Q: What does r2SCAN+rVV10//rev-vdW-DF2 give for the dissociation of adsorbed NH₂NH into adsorbed NH₂N and H on Ru(101̄1) (remark: not checked against measurements)?
A: The reaction energy (each species adsorbed separately) is -0.13 eV.